## tetragonal ZrHfS4 (P-4m2)
PBE results
calculated lowest direct bandgap: 0.918 eV

## orthorhombic HfGe2SiO8 (Pmmm)
HSE06@PBE results
calculated lowest direct bandgap: 3.459 eV